Simulation summary

## CoSe₂ (P3̄m1)
r2SCAN+rVV10 results
total magnetic moment per atom: 0.00 μ_B/atom

## NaAlI4 (Pnma)
r2SCAN+rVV10 results
total magnetic moment per atom: 0.00 μ_B/atom

## Fe2Co2NiAl5 (R3m)
r²SCAN results
remark: the magnetic order is undecided
total magnetic moment per atom: 0.00 μ_B/atom

## Fe₂ScSiC (Cmcm)
r²SCAN results
total magnetic moment per atom: 0.00 μ_B/atom

## Cu₂BaAs₂ (I4/mmm)
r²SCAN results
total magnetic moment per atom: 0.00 μ_B/atom

## Zr₄Ba₆O₁₃ (P4/mmm)
r²SCAN results
total magnetic moment per atom: 0.00 μ_B/atom

## IrY₃Te₂ (C2/m)
r²SCAN results
total magnetic moment per atom: 0.00 μ_B/atom

## FeTiGe (Pnma)
r²SCAN results
total magnetic moment per atom: 0.68 μ_B/atom

## Pt₆CaNa₂CsB₂ (P6/mmm)
r²SCAN results
total magnetic moment per atom: 0.00 μ_B/atom

## B2 RuSi
r2SCAN+rVV10 results
total magnetic moment per atom: 0.00 μ_B/atom

## ReMoRuIn₁₈O₃₆ (P3)
HSEsol results
remark: the magnetic order is undecided
total magnetic moment per atom: 0.05 μ_B/atom

## Pd₉TaTi₆ (P4/nmm)
r²SCAN results
total magnetic moment per atom: 0.00 μ_B/atom

## Bi₂Ti (Fddd)
r²SCAN results
total magnetic moment per atom: 0.00 μ_B/atom

## CuRuNi₂La₈ (Pm)
r2SCAN+rVV10 results
total magnetic moment per atom: 0.00 μ_B/atom

## Ga₂Y₄O₉ (C2/m)
HSE results
total magnetic moment per atom: 0.00 μ_B/atom

## InBi₈Ag₇Cs₁₆Br₄₈ (Fm3̄m)
HSEsol results
total magnetic moment per atom: 0.00 μ_B/atom